DFT results

With PET-MAD-S 1.6 (machine-learned potential), we obtain for the neutral Ti vacancy in TiWSi₄ in F222, no. 22 (supercell size: 36 atoms, reference: pure elements) a formation energy of 3.3 eV.